Computed values

β-Ti3Au (space group Pm-3n), point defect Ca_Ti, 1 out of 24; PET-OMAD-S (machine-learned potential); substitution energy E_sub 1.88 eV
Ag1 Hf2 N1 Zr1 (space group P4/mmm), neutral point defect v_Ag, 30-atom simulation cell; r2SCAN meta-GGA; D(E) averaged from about 0.4 eV below to about 0.4 eV above EF 0.718 states/eV per atom
Al1 Co1 Mn2 (space group F-43m), point defect Rh_Co, 1 out of 8; DFT (PBEsol) (remark: doubtful); substitution energy E_sub -0.36 eV
Al1 Ga3 I4 S4 (space group Cm); LAK; directionally averaged hole effective mass (harmonic mean) 0.800 mₑ